## CeRbS2 [R-3m], uniaxially strained by +2.4% along [1-100], zero transverse strain
MACE-MPA-0 (machine-learned potential) results
energy relative to the unstrained cell: 3.352 meV/atom
uniaxial stress, positive in tension: 1.469 GPa

## ordered Hg0.25Zn0.75Se0.5Te0.5 [P3m1], [11-20] axis strained uniaxially by -1.5%
BLYP results
energy relative to the unstrained cell: 0.968 meV/atom
uniaxial stress, positive in tension: -0.683 GPa